DFT results

formula, space group, case, method, theoretical gap between filled and empty levels [eV]
Al1 As6 Ga1 In4, "P3m1, #156", "Si-on-In substitution (SiIn) (site 3 of 4), 1 of 12 replaced", DFT-LDA, 0.000